Computed values

a-Si3N4 (NH2 areal density = 4.3 nm⁻², NH areal density = 4.3 nm⁻²), etch step (*N)2SiF2 + HF(g) + HF(g) → (*N)SiF3 + *NH + HF(g) (HF breaking the Si-N back bond, with a second HF as the proton's relay; once the site has reacted with 1 HF), site: Si, initial bonds: F 1.59 Å, F 1.61 Å, N 1.73 Å, N 1.75 Å, bond broken: 1.73 Å, cell area: 1.16 nm²
functional: RPBE//r2SCAN+rVV10
remark: r2SCAN+rVV10 missed its lab check on barriers; a higher saddle may lie on the way; a proton is already shared or passed in the adsorbed state; its edge-sharing tetrahedra may be unusually reactive; one patch of a glass that a learned potential made; one site of one small amorphous model; the surface is metastable, as it has a lower form
ΔE‡ relative to the adsorbed reactants: 1.59 eV
overall barrier height (greatest energy of any state above any preceding one, desorption steps included): 1.59 eV

bare Cu(111), reaction Co(C5H5)(CO)* → Co(C5H5)* + CO* (further dissociation; following CoCp(CO)2 → Co(C5H5)(CO)* + CO*; the grafted Co is bonded to three Cu of the surface), 0.88 nm² cell
functional: rev-vdW-DF2//r2SCAN+rVV10
remark: not checked against measurements
reaction barrier: 1.11 eV
reverse activation energy: 0.13 eV